Computed values

DFT (PBE) run on SnSi3C4 (P3m1, #156), +2.25% biaxial strain in the (0001) plane finished: lowest optical phonon at the zone centre (negative if imaginary) = 115.3 cm⁻¹, mean electronic relative permittivity = 7.932
PET-OMat-S (machine-learned potential) run on Pd9In2Sn (P-3m1, #164) finished: lowest optical phonon at the zone centre (negative if imaginary) = 58.54 cm⁻¹
EAM (force field) run on Ti2TaCu3 (P3m1, #156) finished: lowest optical phonon at the zone centre (negative if imaginary) = 35.47 cm⁻¹
MACE-MPA-0 (machine-learned potential) run on WTaIrPt (Pmm2) finished: lowest optical phonon at the zone centre (negative if imaginary) = 56.31 cm⁻¹
SevenNet-0 (machine-learned potential) run on Sn2HfZrO6 (R3m, #160) finished: lowest optical phonon at the zone centre (negative if imaginary) = 46.40 cm⁻¹
MACE-MPA-0 (machine-learned potential) run on CsCl-type HfOs, +1% biaxial strain in the (111) plane finished: lowest optical phonon at the zone centre (negative if imaginary) = 128.9 cm⁻¹
DFT (PBEsol) run on Mg2CdZnO4 (P4mm, #99) finished: lowest optical phonon at the zone centre (negative if imaginary) = 92.42 cm⁻¹, mean electronic relative permittivity = 4.553
PET-OMat-S (machine-learned potential) run on In2PAs (P-4m2, #115), +2.25% biaxial strain in the (001) plane, other dimensions held finished: lowest optical phonon at the zone centre (negative if imaginary) = 62.16 cm⁻¹
DFT (PBEsol) run on wurtzite InN (P63mc), -3.6% biaxial strain in the (11-20) plane, other dimensions held finished: lowest optical phonon at the zone centre (negative if imaginary) = 75.99 cm⁻¹
MACE-MPA-0 (machine-learned potential) run on CuLi2Sb (Fm-3m, #225), on the lattice of NaLi2Sb finished: lowest optical phonon at the zone centre (negative if imaginary) = -71.90 cm⁻¹
GFN1-xTB (tight binding) run on InAlPAs (R3m, #160), +2% biaxial strain in the (0001) plane finished: lowest optical phonon at the zone centre (negative if imaginary) = 20.65 cm⁻¹
DFT-LDA run on ZrBeSi (P63/mmc, #194), -3% biaxial strain in the (11-20) plane finished: lowest optical phonon at the zone centre (negative if imaginary) = 195.9 cm⁻¹